Calculated properties

A Sb_Al center in fluorite-type Al₂Pt (on 1 of 16 sublattice sites) was studied in r²SCAN, where its density of states within about 0.4 eV of the Fermi level equals 0.370 states/eV per atom.